Simulation summary

| formula | symmetry | system | functional | calculated Eg^dir [eV] |
|---|---|---|---|---|
| ZnSr2Te2F2 | No. 115 | biaxial ε∥ = +3.6%, (100) plane | DFT-HSE06 | 2.104 |